Computed values

Calculations on the reduction half-reaction [VOF(H2O)4]⁺ + H⁺ + e⁻ ⇌ [VF(OH)(H2O)4]⁺ in aqueous solution with r²SCAN-D4/SMD//B3LYP-D4 with 12 explicit outer waters (remark: the method's mean absolute error on like measurements is 0.30 V) yield a standard-state reduction potential referenced to SHE of 0.12 V.